DFT results

ScNi2P2 [I4/mmm], (100) surface, 5.6 Å thick film by r2SCAN+rVV10 → density of states N(E) averaged over approximately E_F ± 0.2 eV 0.634 states/eV per atom
NbW2Mo [Fm-3m], (110) surface, 9.0 Å thick film by PBEsol → surface energy 3.20 J/m²
ordered MgAcGeI0.75Br0.25 [Pm] by rev-vdW-DF2 → mean bond length at the Br site for 3-fold coordination 3.218 angstrom, mean bond length at the I site for 3-fold coordination 3.418 angstrom
Ta3Ti3WCo5 [Imm2] by PBEsol → density of states N(E) averaged over approximately E_F ± 0.4 eV 1.089 states/eV per atom, spin polarization P close to the Fermi level 9.59 %, maximum local spin moment 0.839 μB, mixing energy relative to Ti6WCo5 and Ta6WCo5 in the Immm structure 1.325 meV/atom
Mg2GeO4 [I4_1/amd], Ru substitutional on Ge, 1-in-4 replacement by HSE06 → computed maximum gap around the Fermi energy 2.581 eV, computed energy gap between occupied and unoccupied states 2.581 eV; vs experiment: Mg2GeO4 (spinel, Fd-3m): optical gap 5.1 eV (film, spectroscopic ellipsometry)
VRh2Ga [P4/mmm] by PET-OMat-S (machine-learned potential) → elastic stiffness coefficient c44 107.4 GPa, Poisson's ratio (Hill) 0.304, polycrystalline P-wave velocity 5.678 km s⁻¹, v_t (polycrystal) 3.014 km s⁻¹, Debye temperature from elastic wave velocities 417.3 K
Zr5Ge3N [P6_3/mcm], neutral Zr-on-Ge antisite defect, cell size N_atoms = 36 by PBEsol → density of states N(E) averaged over approximately E_F ± 0.4 eV 0.496 states/eV per atom
Sn3Ge2Si7 [P3m1], Al substitutional on Si (site 7 of 7), 1-in-21 replacement by PBEsol → energy of substitution 0.54 eV
TaNi3 [R-3m] by rVV10 → density of states N(E) averaged over approximately E_F ± 0.4 eV 0.701 states/eV per atom
Ta2Nb2Ir [Fmmm] by r2SCAN+rVV10+SOC → density of states N(E) averaged over approximately E_F ± 0.4 eV 0.648 states/eV per atom
Ge3C4 [Cm] by GFN1-xTB (tight binding) → density of states N(E) averaged over approximately E_F ± 0.4 eV 0.231 states/eV per atom
Sc8Hf2Zr [P-1], Ta substituting for Sc (next to 2 Hf, 9 Sc and 1 Zr), 1 in 24 by PBEsol → density of states N(E) averaged over approximately E_F ± 0.4 eV 1.472 states/eV per atom
PtNi3 [I4/mmm], neutral vacancy on the Ni sublattice (site 3 of 3), supercell size: 32 atoms, chemical potential limit: Ni-rich by PET-OMat-S (machine-learned potential) → energy of formation 1.32 eV
LaIn3Bi2 [C2/c], (001) surface, 4.6 Å thick film by PBEsol → vacuum work function 4.16 eV
ordered PtS0.6Se1.2Te0.2 [P3m1], neutral vacancy on the Se sublattice (site 5 of 6), 45-site supercell, all Δμ = 0 relative to the elemental phases by SOGGA11 (remark: doubtful: it includes the strain energy of another functional's geometry) → energy of formation 1.24 eV
Ba2MnO3 [C2/c] by r²SCAN (remark: not the ground state) → computed maximum gap around the Fermi energy 1.259 eV, computed energy gap between occupied and unoccupied states 1.259 eV